Computed values

GGA-PBEsol predicts that Cu$_4$In$_3$GaO$_8$ [P$\bar{3}$m1] has a shear modulus (Hill average) of 39.00 GPa, a Young's modulus (Hill average) of 107.0 GPa, an elastic constant C11 of 177.5 GPa, an elastic constant C12 of 83.94 GPa and an elastic constant C13 of 111.1 GPa. GGA-PBEsol predicts that Nb$_2$Ta [C2/m] (uniaxial [100] strain of +0.5%) (remark: doubtful: it relaxed to a cell whose proportions differ from the given one's by over 8%) has a calculated band gap of 0.00 eV.